Crystal	Symmetry	System	Functional	Result
Ag2ZnGeS4	Pc	-	DFT-r2SCAN	static dielectric constant κ 9
Ag₂MgGeTe₄	I4̄, tetragonal	wavelength: 780, thickness: 2000, diameter: 20, bias: 3, gap: HSE06, bands: hse06	a photodiode's simulation (drift-diffusion, with HSE06's gap and carriers and r2SCAN+rVV10's spectrum)	photodiode f_3dB 7.81 GHz; QE at 780 nm 100 %; product of 3 dB bandwidth and QE 7.81 GHz; saturation photocurrent per unit area 414.8 A/cm²
Sc₄O₄SeS₂	Amm2, orthorhombic	-	DFT-r2SCAN	ρ_calc 4.02 g/cc; decomposition energy (negative if stable) 83 meV per atom; atomization energy per atom 6.22 eV/atom
Sr₂LaCu₄O₈	Cmmm, orthorhombic	(0 4 1) face	DFT-r2SCAN	surface energy γ 0.9 J m⁻²